## Zr(NEtMe)4 adsorbed on Si(111), with one CH3 on each top Si atom, coverage 0.65 per nm², intact
r²SCAN+rVV10 results
E_def(surface): 0.01 eV
adsorbate deformation energy: 0.03 eV
E_int between the deformed adsorbate and surface: -0.68 eV
nonlocal vdW term of the adsorption energy: -0.53 eV

## single Fe atom on suspended 1H-MoS2 monolayer with a 21.8° 5-7 tilt grain boundary having S-S bonds, at the first-order saddle point of the penetration path
r²SCAN+rVV10 results
energy required to deform the sheet: 1.06 eV

## substitutional P on the Rh site 3.3 Å below the Si-terminated (011) surface of MnP-type RhSi, lattice constants ordered b < a < c
RPBE on rescaled rev-vdW-DF2 geometries results
remark: the same calculation in rev-vdW-DF2 missed its lab check on pure metals; a whole plane shifted sideways, so it may depend on the slab's size
ΔE_sub (P from PH3(g) − 3/2 H2(g), Rh to Rh(s)): 2.94 eV

## interstitial N atom in the subsurface layers of the Ni/Si-terminated NiSi(111) slab, axes b < a < c, 1.3 N atoms/nm², most stable site 2.15 to 4.3 Å deep
rev-vdW-DF2 results
maximum host-atom displacement: 0.60 angstrom
host-lattice distortion energy E_dist: 1.05 eV

## zinc-blende SiGe in F-43m, vacancy of Ge, an ordered alloy, charge -1, spin 1/2, about Cs symmetry, nucleus: Ge with 4 Si at 2.40 to 2.47 Å, 5.62 Å from the atom with the most spin
DD-PBE0 on HSE06 geometries results
remark: a lower, rearranged state exists; the state is in doubt; the ground state is unsure; the isotropic part lacks core polarization
isotropic component of the germanium-73 hyperfine tensor: -22.0 MHz
anisotropic ⁷³Ge hyperfine coupling constant b (A∥ = a + 2b): -2.69 MHz

## reaction Al(CH3CH(CH2)CH3)3* + Ti(N(CH3)2)2Cl2* → Al(CH3CH(CH2)CH3)3Cl* + Ti(N(CH3)2)2Cl* on Al-terminated γ-TiAl(110)
harmonic transition-state theory on rev-vdW-DF2 results
remark: this method missed its lab check on barriers
log10 of the forward reaction rate per site in s⁻¹ at unit coverages and 200 °C: 8.8
log10 of the forward reaction rate per site in s⁻¹ at unit coverages and 300 °C: 9.7
log10 of the forward reaction rate per site in s⁻¹ at unit coverages and 400 °C: 10.4
log10 of the site-normalized backward rate constant in s⁻¹ at unit coverages, 300 °C: 7.6

## one N atom replacing one O atom in amorphous In-Zn oxide (In:Zn atomic ratio 2:1), O site, originally CN = 4 with r(O–In) = 2.07, 2.15, 2.23, 2.52 Å
HSE06 (relaxed in HSE06) results
remark: a learned potential made the glass; not checked against measurements, and a related check on crystals missed; one site in one model
transition level ε(0/+) measured down from the CBM: -0.07 eV
transition level ε(−/0) measured down from the CBM: 0.47 eV
transition level ε(−/+) measured from the VBM: 1.85 eV
transition level ε(0/+) measured from the VBM: 2.12 eV
transition level ε(−/0) measured from the VBM: 1.58 eV

## isolated neutral Mg–Sc atom pair, most stable electronic state found within the spin-unrestricted approach
scalar-relativistic PBE0 results
remark: unlike r2SCAN's
net number of unpaired spins at a separation of 1.8 Å: 3
net number of unpaired spins at a separation of 2 Å: 3

## amorphous mixed oxide of indium, gallium and zinc in the atomic proportions 1:1:4, Zn atom (bonded to 4 O at 1.96 to 2.05 Å), quenched structure 3, no defects
HSE06 on r²SCAN geometries results
remark: such values missed their lab check; a learned potential made the glass
nuclear quadrupole coupling constant C_Q of ⁶⁷Zn: 20.0 MHz

## fluorinated (0001)-oriented alpha-phase Al2O3, fluorine areal density 15.3×10¹⁴ cm⁻², reaction Al(TMEDA)* + 3 F* → Al vacancy + AlF3(TMEDA)(g) (TMEDA = tetramethylethylenediamine) at a top Al atom (originally bonded to 3 O and 3 F), 1.37 nm^2 surface supercell
ωB97M-V//r²SCAN+rVV10 results
remark: not checked against measurements; a state may be metastable
desorption energy of the etching product: 3.05 eV

## the reaction RuO* → Ru* + O* on Ru/Si-terminated CsCl-type RuSi(110)
harmonic transition-state theory on r²SCAN+rVV10//rev-vdW-DF2 results
remark: the same calculation in rev-vdW-DF2 missed its lab check on barriers
log10 of the rate constant of the forward reaction in s⁻¹ at 200 °C: 7.7
log10 of the rate constant of the forward reaction in s⁻¹ at 300 °C: 8.5
log10 of the rate constant of the forward reaction in s⁻¹ at 400 °C: 9.1
log10 of the site-normalized backward rate constant in s⁻¹ at unit coverages, 300 °C: 3.9

## Co1 Si1 in No. 198, interstitial oxygen
r²SCAN + defect scattering theory results
remark: not checked against measurements; only the initial slope, as a whole at.% may add far less; it's magnetic in only some functionals; may not be converged with the cell's size
dilute-limit defect resistivity per at.%: 1050 μΩ cm per at.%

## gas-phase dissociation AlMe(SiMe3)⁻ → Al(SiMe3) + CH3⁻
ωB97M-V//ωB97X-D3(BJ) results
remark: not checked against measurements
dissociation energy at 0 K: 3.21 eV

## amorphous mixed oxide of indium, gallium and zinc in the atomic proportions 1:2:1, Zn atom (neighbours O at 1.95, 1.98, 2.01 and 2.04 Å; nearest metal Ga at 3.01 Å; 3.17 Å from the defect) at interstitial H (charge 0; as H on metal; nearest metals Zn at 1.6 Å, Ga at 2.6 Å, Zn at 3.2 Å, Ga at 3.4 Å and In at 3.4 Å)
LAK on r²SCAN geometries results
remark: a learned potential made the glass; the structure isn't a minimum in HSE06; the isotropic part lacks core polarization; this form is never the stable one in HSE06
a_iso(⁶⁷Zn): -9.2 MHz
principal ⁶⁷Zn hyperfine coupling constant of smallest magnitude: -8.4 MHz
principal ⁶⁷Zn HFCC (middle in magnitude): -9.1 MHz
⁶⁷Zn HFC tensor principal value of greatest magnitude: -10.1 MHz

## an O vacancy in amorphous InGaZnO4 (cooled at 3 K/ps), Fermi level at the conduction band minimum, against ½O2
HSE06 (relaxed in HSE06) results
remark: a learned potential made the glass; not checked against measurements
site-to-site standard deviation of the formation energy in charge state +2: 0.79 eV

## F adatom on Si-terminated Mo3Si(110)
RPBE//rev-vdW-DF2 results
remark: the same calculation in rev-vdW-DF2 missed its lab check
adsorbate binding energy (negative = attractive): -4.70 eV
E_form using HF gas and H2 gas as references: -1.01 eV

## aqueous Si–N bond cleavage in Si(NH2)2F-N(SiH3)2 (Si3N4 cluster model) by H2O with the assistance of H3PO4, with 3 extra explicit water molecules and 1 M etchant, via an associative route
LC-ωPBE-D3(BJ)/SMD//B3LYP-D4 results
remark: this method missed its lab check
Gibbs free energy of the reactant complex relative to the separated reactants at 25 °C: 19.1 kJ mol⁻¹
ΔG of TS1 for Si-O bond formation at 25 °C with respect to the separate reactants: 23.6 kJ mol⁻¹
Gibbs energy change from the separated reactants to the first intermediate (adduct) at 25 °C: 4.4 kJ mol⁻¹
second-intermediate free energy referenced to the free reactants (adduct, 25 °C): -15.7 kJ mol⁻¹
Gibbs free energy change at 25 °C from the isolated reactants to the third transition state (transfer of hydrogen): -15.3 kJ mol⁻¹
relative Gibbs energy of intermediate 3 (adduct, 25 °C, separated reactants = 0): -45.4 kJ mol⁻¹

## amorphous indium-gallium oxide (1:2 In:Ga), O atom (bonded to 1 In and 2 Ga; 2.92 Å from the defect) at an O vacancy holding one H (charge -1; as H on metal; the missing O was bonded to 1 In and 3 Ga; nearest metals In at 2.0 Å, Ga at 2.1 Å, Ga at 2.2 Å, Ga at 2.4 Å and Ga at 3.2 Å)
r²SCAN results
remark: such values missed their lab check; a learned potential made the glass; metals trap two of the electrons, and in HSE06 such forms are almost never as stable as charge +1
¹⁷O NMR quadrupolar coupling parameter C_Q: 4.54 MHz
ηQ: 0.87

## reaction Al(C2H5)2(hfac)* → Al(C2H5)2* + hfac* on Al-terminated θ-CuAl2(001), hfac: hexafluoroacetylacetonate
rev-vdW-DF2 results
remark: this method missed its lab check; the barrier may be too low, as DFT didn't follow the whole path; DFT didn't follow the whole path
barrier height from the adsorbed reactant to the transition state: 1.17 eV
transition-state level on the energy profile, with the gas-phase reactant as zero: -1.38 eV

## Al1 N1 in No. 186, wurtzite-type, sheared along [11-2-3] on (11-22) with the remaining stresses relaxed to zero
HSE06 on r²SCAN geometries results
remark: on a coarse k-mesh that may miss the band edges
Eg at the highest stress reached with r2SCAN: 4.94 eV

## β-Si3N4(0001) surface bearing 6.0 NH2 and 6.0 NH per nm², with adsorbed SiF2, undissociated, 0.67 molecules/nm²
r²SCAN+rVV10 results
remark: at best metastable, as a reacted form is lower in r2SCAN+rVV10
E_def(surface): 0.38 eV
adsorbate deformation energy: 0.08 eV
E_int between the deformed adsorbate and surface: -1.76 eV
nonlocal vdW term of the adsorption energy: -0.18 eV
ΔZPE of adsorption: 0.04 eV
highest harmonic ν̃ of the adsorbate: 766 cm-1

## amorphous Ta2O5 surface bearing 4.7 OH groups per nm², reaction Mo(NMe2)4 → Mo(NMe2)3* + NMe2* (with one of the surface's OH2 pulled off it and onto the Mo in the product's settled form; Mo(NMe2)4 = tetrakis(dimethylamido)molybdenum), simulation cell cross-section 1.27 nm²
r²SCAN+rVV10 results
remark: this method missed its lab check on barriers; from a constrained structure, not a true saddle; one patch of a glass that a learned potential made; the slab has a lower form
reaction barrier from the adsorbed state: 0.22 eV
apparent barrier (transition state vs. separated reactants): -1.61 eV

## wurtzite GaN, lithium on the gallium site complexed with interstitial fluorine, global-minimum configuration found for each charge state
HSE results
remark: not checked against measurements
shift of the defect formation energy on -1.5% hydrostatic volume change, q = -2, Fermi level pinned at the valence band maximum: 196 meV
shift of the defect formation energy on +1.5% hydrostatic volume change, q = -2, Fermi level pinned at the valence band maximum: -198 meV
change in defect formation energy at -2% biaxial strain in the (001) plane for charge state -2, with the Fermi level at the VBM: 142 meV
change in defect formation energy at +2% biaxial strain in the (001) plane for charge state -2, with the Fermi level at the VBM: -515 meV
formation energy at -1% strain under [100] uniaxial stress relative to the unstrained crystal, charge state -2, energetically most favourable orientation, Fermi level at the valence band maximum: -52 meV
formation energy at +1% strain under [100] uniaxial stress relative to the unstrained crystal, charge state -2, energetically most favourable orientation, Fermi level at the valence band maximum: -123 meV

## the reactant complex of the gas-phase reaction MoOF4 + Si(OH)(OSiH3)3 → Mo(OSi(OSiH3)3)(OH)F4, singlet; second reactant: a molecular model of a lone silanol; surface modeled: silica
r²SCAN-D4//ωB97X-D3(BJ) results
remark: not checked against measurements
relative enthalpy at 298 K (vs. separated reactants): -31.9 kJ mol⁻¹

## bixbyite In2O3 in No. 206, zinc on the indium site, 24d site, 6-fold O coordination, mean distance 2.19 Å
DD-RSH-CAM results
d_min(Zn–O), q = +2: 1.98 angstrom
Δr(Zn) from the lattice site, q = +2: 0.47 angstrom
d_min(Zn–O), q = +1: 2.06 angstrom
Δr(Zn) from the lattice site, q = +1: 0.26 angstrom
d_min(Zn–O), q = -1: 2.10 angstrom
Δr(Zn) from the lattice site, q = -1: 0.03 angstrom

## aluminum at the coincidence interface joining Cu(111) to bcc Ta(110), 1 solute per 0.78 nm², 14:10 surface unit cell match, twist angle 10.2°, Ta strain 3.1% and -2.7%
GGA-PBEsol results
remark: the same calculation in r2SCAN missed its lab check; an idealized interface, with no sites tried inside the Ta; the conductor would break within itself first
effect of solute on work of separation, per solute atom, Rice-Wang (positive = cohesion-enhancing, negative = embrittling), Cu-side fracture surface carrying the solute: -0.11 eV

## P substituting for Co at the coincidence interface of Si-terminated CoSi2(111) with two sheets of graphene, solute coverage of one atom per 1.10 nm², surface unit cells matched 3:7, relative rotation 10.9°, 0.1% and 0.1% strain on graphene
r²SCAN+rVV10 results
remark: the same calculation in r2SCAN missed its lab check; an idealized interface, with no sites tried inside the graphene
solute-induced change in the work of separation per solute atom in the Rice-Wang model, solute on the CoSi2 side after fracture (negative = embrittling): 0.02 eV
ΔW_sep/A, solute on the CoSi2 fracture surface: 0.00 J m⁻²

## CCHCHCCHCO* fragmentation step giving CHCCHCHC* + CO* on an Ir(111) slab
rev-vdW-DF2 results
remark: this method missed its lab check
barrier height from the adsorbed reactant to the transition state: 0.47 eV

## the gas-phase reaction HfCl4 + B(OH)(OSiH3)2 → Hf(OB(OSiH3)2)Cl3 + HCl, second reactant: a molecular model of boron's hydroxyl; surface modeled: silica
ωB97X-D3(BJ) results
entropy of reaction at 298 K and 1 bar: -14.6 J/(mol K)
ΣZPE(products) − ΣZPE(reactants): -12.0 kJ mol⁻¹

## interstitial F impurity at the asymmetric Σ75 grain boundary (3 -4 0)/(2 -11 10) of bcc Mo, misorientation angle 52.2°, number 67 of 129 candidate sites, most stable first, ranked by a machine-learned force field, solute areal density 0.67 nm⁻²
r²SCAN + Landauer transport results
remark: this method missed its lab check on pure metals' clean boundaries
ΔγGB (specific resistance change from the clean GB): 0.072 fΩ m²
area-specific resistance: 1.02 fΩ m²
mean electron reflection probability for incidence from the (3 -4 0) grain: 54.8 %
mean electron reflection probability for incidence from the (2 -11 10) grain: 54.1 %
G/A (Landauer): 0.5360 ×10¹⁵ S/m²

## O-on-N defect at an inner N position in a single layer of WSi2N4 in vacuum
HSE results
remark: such values missed their lab check
transition level ε(−/+) measured from the VBM: 1.87 eV
transition level ε(−/+) measured down from the CBM: 0.77 eV
position of the +1/-1 defect transition level relative to E_vac: -3.62 eV

## amorphous mixed oxide of indium, gallium and zinc in the atomic proportions 2:3:1, Ga atom (neighbours O at 1.82, 1.84 and 1.84 Å; nearest metal Ga at 3.16 Å; 1.8 Å from the defect) with the most spin in its sphere at an O vacancy (charge +1; the missing O was bonded to 1 In and 2 Ga; nearest metals Ga at 1.8 Å, In at 2.1 Å, Ga at 2.6 Å, Ga at 3.4 Å and Ga at 3.7 Å)
HSE06 on r²SCAN geometries results
remark: not checked against measurements; a learned potential made the glass; this method's Ga and In couplings were 30 to 70% too small in two measured radicals; the isotropic part lacks core polarization; this form is never the stable one in HSE06
Fermi contact term of the ⁶⁹Ga nucleus: 923 MHz
principal value of A(⁶⁹Ga) with the smallest magnitude: 875 MHz
principal ⁶⁹Ga hyperfine coupling constant of intermediate magnitude: 877 MHz
principal value of A(⁶⁹Ga) with the largest magnitude: 1019 MHz